Cu3Ti-type Cu3Sn, (100) surface plane, 8.5 Å thick film by DFT (LDA) (remark: doubtful: it includes the strain energy of another functional's geometry) -> surface energy per unit area 1.22 J m⁻²
RhNiPb4 (No. 97) by DFT (LDA) -> volume 20.7 Å3/atom
Sn3GeSi2 (No. 156) by PBE+D3 -> calculated occupied-unoccupied gap 0.106 eV
ordered Zn0.5Hg0.5TiO2Cl2, 2D sheet by DFT (LDA) (remark: doubtful) -> ionization energy 7.71 eV
CoNiAl (No. 156), (11-20) surface plane, 5.2 Å thick film by MACE-MPA-0 (machine-learned potential) -> surface energy per unit area 1.81 J m⁻²
aluminum nitride (AlN) (No. 216), (110) surface plane, 12.4 Å thick film by PBE+D3 -> ionization energy 5.61 eV; vs measured: AlN (P63mc): ionisation energy = 9.5 eV (air-exposed epitaxial film, unchanged after sputter and anneal, synchrotron ARUPS)
FeCo2Pd (No. 99) by PET-OMat-S (machine-learned potential) -> volume 12.3 Å3/atom
RhCuAl2 (No. 123) by DFT-PBEsol -> D(E) averaged from about 0.2 eV below to about 0.2 eV above EF 0.297 states/eV per atom, average electron speed at the Fermi level 7.134 10⁵ m/s
Fe3Ge2 (No. 187), (11-20) surface plane, 7.9 Å thick film by DFT-PBEsol -> average nearest-neighbour interatomic distance 2.352 Å, geometric slab thickness excluding atomic radii 6.362 Å, minimum interatomic distance 2.258 Å
RuCuAl4 (No. 97), (100) surface plane, 6.0 Å thick film by PET-OMat-S (machine-learned potential) -> surface energy per unit area 1.56 J m⁻²
NiCuAl2 (No. 123), (110) surface plane, 10.2 Å thick film by DFT-PBEsol -> surface energy per unit area 1.51 J m⁻²
mercury selenide (HgSe) (No. 119), -0.75% biaxial strain in the (001) plane by DFT-PBEsol -> cell parameter a 4.313 Å, lattice constant c 6.184 Å